crystal, space group, case, functional, remark, result
B-Ta₂O₅, "C2/c, #15", Ru interstitial (Ruᵢ), r2SCAN with HSE06 band edges, a lower state may be missing; less sure for a partly filled d or f shell; a charge may not be stable; the host's gap is unsure, (2+/3+) defect level above the top of the valence band 2.20 eV; (2+/3+) defect level below the bottom of the conduction band 2.54 eV
beta-Si₃N₄, "P6₃/m, #176", "Os at the Si position (Os_Si), total spin moment of 1 μB in the -5 charge state and 0 μB in the -6 charge state", HISS, an unsure charge correction; this method missed its lab check, (6-/5-) defect level above the top of the valence band 6.07 eV; (6-/5-) defect level below the bottom of the conduction band 0.55 eV
O interstitial in amorphous In₂O₃, -, "site relaxing to a peroxide at q = 0, d(O–In) = 2.15, 2.40 Å on the first O and 2.20, 2.23, 2.26 Å on the second", hybrid DFT (HSE06), "a learned potential made the glass; not checked against measurements, and a related check on crystals missed; one site in one model", (2-/0) defect level above the top of the valence band 1.52 eV
zinc-blende BP, -, H at the P position (H_P), r2SCAN with HSE06 band edges, -, (0/+) defect level above the top of the valence band 0.70 eV; (0/+) defect level below the bottom of the conduction band 1.26 eV; (-/0) defect level above the top of the valence band 1.41 eV; (-/0) defect level below the bottom of the conduction band 0.55 eV
an extra Zn atom in phosphosilicate glass with one P to eight Si, -, mean over cells' lowest sites, DD-PBE0 on r2SCAN geometries, not checked against measurements; the glass is a bond-switching model, (+/2+) defect level above the top of the valence band 5.19 eV; (0/+) defect level above the top of the valence band 5.29 eV
substitutional CH on the Se site in a freestanding 2H-MoSe₂ monolayer, -, -, hybrid DFT (HSE06), such values missed their lab check, (-/0) defect level above the top of the valence band 0.49 eV; (-/0) defect level below the bottom of the conduction band 1.49 eV; charge-state transition energy E(0/-1) on the absolute vacuum scale -5.24 eV
GaN, -, "Re at the Ga position (Re_Ga), total spin moment of 1 μB in the +3 charge state and 2 μB in the +2 charge state", HISS, this method missed its lab check, (2+/3+) defect level above the top of the valence band 0.62 eV; (2+/3+) defect level below the bottom of the conduction band 3.44 eV
GaAs, -, "Pt at the Ga position (Pt_Ga), total spin moment of 0 μB in the -1 charge state and 1 μB in the -2 charge state", DFT (r2SCAN), the spin is unsure; this method missed its lab check, (2-/-) defect level above the top of the valence band 0.95 eV; (2-/-) defect level below the bottom of the conduction band 0.01 eV
Zn on Ga's site in free-standing monolayer GaSe, -, -, dielectric-dependent range-separated hybrid r2SCAN, such values missed their lab check, (0/+) defect level above the top of the valence band 0.85 eV; (0/+) defect level below the bottom of the conduction band 2.89 eV; charge-state transition energy E(+1/0) on the absolute vacuum scale -5.95 eV; (-/0) defect level above the top of the valence band 1.50 eV; (-/0) defect level below the bottom of the conduction band 2.23 eV; charge-state transition energy E(0/-1) on the absolute vacuum scale -5.29 eV
CuAu-I ordered InGaAs2, P-4m2, "In on As's site, net spin 1 μB at charge +1 and 0 μB at charge 0", DD-r2SCAN, -, (0/+) defect level above the top of the valence band 0.22 eV; (0/+) defect level below the bottom of the conduction band 0.43 eV
MgO, -, "oxygen divacancy (V_O–V_O), charge-state-specific ground-state geometry", DD-r2SCAN, the pair may not be bound; a doubtful electronic state; not checked against measurements, (+/2+) defect level above the top of the valence band 4.48 eV; pressure coefficient of the (+2/+1) charge transition level with respect to the valence band edge -13 meV/GPa; pressure coefficient of the energy separation from the (+2/+1) level up to the CBM 78 meV/GPa
alpha-As₂Te₃, "C2/m, #12", Ru interstitial (Ruᵢ), hybrid DFT (HSE06), "a lower state may be missing; spin-orbit coupling matters here, and is left out; less sure for a partly filled d or f shell; this method missed its lab check", (0/2+) defect level above the top of the valence band 0.42 eV; (0/2+) defect level below the bottom of the conduction band 0.34 eV
α-Al₂O₃, -, K at the Al position (K_Al), hybrid DFT (HSE06), the host's gap may be too narrow, (2-/-) defect level above the top of the valence band 2.15 eV; (2-/-) defect level below the bottom of the conduction band 5.96 eV
monoclinic ZrO₂, -, Al at the Zr position (Al_Zr), r2SCAN with HSE06 band edges, may be too deep; the host's gap may be too narrow; the carriers probably lie mostly on the host's atoms; this method missed its lab check, (-/+) defect level above the top of the valence band 1.14 eV; (-/+) defect level below the bottom of the conduction band 4.07 eV
Pt interstitial within a freestanding 2H-MoS₂ monolayer, -, -, rev-vdW-DF2, the same atoms are lower as another defect; such values missed their lab check, (+/2+) defect level above the top of the valence band -0.25 eV; (+/2+) defect level below the bottom of the conduction band 1.97 eV; charge-state transition energy E(+2/+1) on the absolute vacuum scale -6.41 eV; (0/+) defect level above the top of the valence band 0.80 eV; (0/+) defect level below the bottom of the conduction band 0.93 eV; charge-state transition energy E(+1/0) on the absolute vacuum scale -5.36 eV
AlN, -, Pt at the Al position (Pt_Al), hybrid DFT (HSE06), "spin-orbit coupling matters here, and is left out; less sure for a partly filled d or f shell; the host's gap may be too narrow", (+/2+) defect level above the top of the valence band 0.60 eV; (+/2+) defect level below the bottom of the conduction band 4.99 eV; (0/+) defect level above the top of the valence band 1.62 eV; (0/+) defect level below the bottom of the conduction band 3.98 eV; (-/0) defect level above the top of the valence band 2.82 eV; (-/0) defect level below the bottom of the conduction band 2.78 eV
monoclinic HfO₂, -, "Te at the O position (Te_O), 3-fold Hf-coordinated O site, mean distance 2.08 Å, total magnetic moment 1 μB for q = +1 and 0 μB for q = 0", hybrid DFT (HSE06), it has rearranged away from the named sites; one charge is never the lowest (negative U), (0/+) defect level above the top of the valence band 2.67 eV; (0/+) defect level below the bottom of the conduction band 3.05 eV
free-standing 1T-PtSe₂ monolayer with P at the Se site, -, -, r2SCAN+rVV10 + spin-orbit coupling, such values missed their lab check, (0/+) defect level above the top of the valence band -0.17 eV; (0/+) defect level below the bottom of the conduction band 1.56 eV; charge-state transition energy E(+1/0) on the absolute vacuum scale -5.92 eV; (-/0) defect level above the top of the valence band 0.86 eV; (-/0) defect level below the bottom of the conduction band 0.53 eV; charge-state transition energy E(0/-1) on the absolute vacuum scale -4.89 eV
Ta on Zr's site beside an adatom of H in free-standing monolayer 1T-ZrS2, -, -, hybrid DFT (HSE06), depends on the cell's size; the same atoms are lower as another defect; such values missed their lab check, (-/0) defect level above the top of the valence band 2.13 eV; (-/0) defect level below the bottom of the conduction band -0.08 eV; charge-state transition energy E(0/-1) on the absolute vacuum scale -4.97 eV
Zr atom at an interstitial site inside a suspended 1T-ZrSe₂ monolayer, -, -, r2SCAN+rVV10 + spin-orbit coupling, "a shallow level, mostly set by the cell's size; depends on the cell's size; the same atoms are lower as another defect; such values missed their lab check", (0/+) defect level above the top of the valence band 0.56 eV; (0/+) defect level below the bottom of the conduction band 0.13 eV; charge-state transition energy E(+1/0) on the absolute vacuum scale -5.27 eV
O interstitial in amorphous Ga₂O₃, -, "at the position where it settles into a peroxide moiety at charge 0, one O bridging Ga atoms at 1.88 and 2.08 Å, the other bridging Ga atoms at 1.88 and 2.01 Å", HSE06 (relaxed in HSE06), "a learned potential made the glass; not checked against measurements, and a related check on crystals missed; one site in one model", (2-/0) defect level above the top of the valence band 1.78 eV
zinc-blende GeSi, "F-43m, #216", Sr at the Si position (Sr_Si), G₀W₀@r2SCAN + r2SCAN relaxation energies, not converged with the cell's size; not checked against measurements, (0/+) defect level above the top of the valence band 0.30 eV; (-/0) defect level above the top of the valence band 0.78 eV
CuAu-ordered GaAlAs2, P-4m2, "Ti on Ga's site, an ordered alloy", r2SCAN with HSE06 band edges, less sure for a partly filled d or f shell; this method missed its lab check, (0/+) defect level above the top of the valence band 0.75 eV; (0/+) defect level below the bottom of the conduction band 1.10 eV; (-/0) defect level above the top of the valence band 1.50 eV; (-/0) defect level below the bottom of the conduction band 0.35 eV
intralayer Se interstitial in free-standing monolayer Janus 2H-WSSe, -, -, dielectric-dependent range-separated hybrid r2SCAN, the same atoms are lower as another defect; such values missed their lab check, (-/0) defect level above the top of the valence band 2.58 eV; (-/0) defect level below the bottom of the conduction band 0.18 eV; charge-state transition energy E(0/-1) on the absolute vacuum scale -3.53 eV; (2-/-) defect level above the top of the valence band 2.84 eV; (2-/-) defect level below the bottom of the conduction band -0.07 eV; charge-state transition energy E(-1/-2) on the absolute vacuum scale -3.28 eV